T-phase (P42/nmc) ZrO2 (001) film with 6 layers of metal ions and vacuum on both sides, indexed on a 3.6 × 3.6 × 5.2 Å cell, with 1 H2O taken up on each face per 26 Å² cell; r²SCAN on r²SCAN+rVV10 geometries (remark: not checked against measurements; the film left that phase as it relaxed, and what it became depends on the search; sensitive to the arrangement of H); magnitude of the difference between its faces' vacuum levels: 0.00 eV
a free-standing (001) film of 6 cation layers cut from monoclinic (P21/c) Hf0.5Zr0.5O2, Hf and Zr in alternate planes, with 1 H2O taken up on each face per 27 Å² cell; HSE06 on r²SCAN+rVV10 geometries (remark: not checked against measurements; sensitive to the arrangement of H); magnitude of the difference between its faces' vacuum levels: 0.10 eV; change in ionisation energy from the bare film (from the bulk band edge, mean of both faces): -0.57 eV
T-phase (P42/nmc) HfO2 (110) film with 6 layers of metal ions and vacuum on both sides, indexed on a 3.6 × 3.6 × 5.2 Å cell, with 3 H2O taken up on each face per 26 Å² cell; r²SCAN on r²SCAN+rVV10 geometries (remark: not checked against measurements; some molecules are loosely bound and turn easily; sensitive to the arrangement of H); magnitude of the difference between its faces' vacuum levels: 0.01 eV